First-principles data

MgPdTe4 (P21/c), -1% biaxial strain in the (010) plane
functional: DFT (PBEsol)
electronic density of states near the Fermi level (within about 0.4 eV): 0.454 states/eV per atom
strain energy E_s: 1.204 meV/atom
mean in-plane stress σ_∥ (positive = tensile): -0.761 GPa

MoVTi2Si8 (C222, orthorhombic), +2.25% shear strain between [100] and [001]
functional: DFT-LDA
electronic density of states near the Fermi level (within about 0.4 eV): 0.362 states/eV per atom
strain energy E_s: 2.963 meV/atom
shear stress σ_s: 3.223 GPa

Nb2Ti4C3N3 (Pm, monoclinic), +1.6% biaxial strain in the (001) plane, other dimensions held
functional: DFT (PBEsol)
electronic density of states near the Fermi level (within about 0.4 eV): 0.345 states/eV per atom
strain energy E_s: 10.27 meV/atom
mean in-plane stress σ_∥ (positive = tensile): 10.17 GPa

Ni2CoB3 (C2/m, monoclinic)
functional: DFT (PBEsol)
electronic density of states near the Fermi level (within about 0.4 eV): 0.371 states/eV per atom

Ba2YCu3O8 (P4/mmm)
functional: r2SCAN meta-GGA
electronic density of states near the Fermi level (within about 0.4 eV): 0.452 states/eV per atom

α-silver(II) fluoride (Pbca, orthorhombic)
functional: rVV10
electronic density of states near the Fermi level (within about 0.4 eV): 0.553 states/eV per atom

TlTi5Se8 (C2/m), at 2 GPa
functional: DFT-LDA
electronic density of states near the Fermi level (within about 0.4 eV): 0.629 states/eV per atom

Pt4RuMoSi6 (Pm, monoclinic), +3.38% shear strain between [010] and [001]
functional: AM05
electronic density of states near the Fermi level (within about 0.4 eV): 0.291 states/eV per atom
strain energy E_s: 6.572 meV/atom
shear stress σ_s: 4.314 GPa

Ir6ScAsP3 (P-6, hexagonal)
functional: DFT-LDA
electronic density of states near the Fermi level (within about 0.4 eV): 0.432 states/eV per atom

BAl3C3 (P63/mmc)
functional: PW91
electronic density of states near the Fermi level (within about 0.4 eV): 0.057 states/eV per atom

Hf4AuAgAl6 (C2/m)
functional: LAK
remark: doubtful: the average over energy may be far from the value at the Fermi level itself, and can even change the other way
electronic density of states near the Fermi level (within about 0.4 eV): 0.576 states/eV per atom

Si3C2Ge (Cm), at 9 GPa
functional: DFT (PBEsol)
electronic density of states near the Fermi level (within about 0.4 eV): 0.180 states/eV per atom

PdPt3Si2 (Amm2, orthorhombic)
functional: r2SCAN meta-GGA
electronic density of states near the Fermi level (within about 0.4 eV): 0.178 states/eV per atom

MoNbTa2Se8 (Imm2, orthorhombic), +2.4% biaxial strain in the (010) plane
functional: r2SCAN+rVV10
remark: doubtful
electronic density of states near the Fermi level (within about 0.4 eV): 0.557 states/eV per atom

TiPdSi2 (Pmc21), -1% biaxial strain in the (010) plane
functional: DFT (PBE)
electronic density of states near the Fermi level (within about 0.4 eV): 0.530 states/eV per atom
strain energy E_s: 1.369 meV/atom
mean in-plane stress σ_∥ (positive = tensile): -1.498 GPa

Sc3HfCu8 (R3m)
functional: PBE+rVV10L
electronic density of states near the Fermi level (within about 0.4 eV): 0.891 states/eV per atom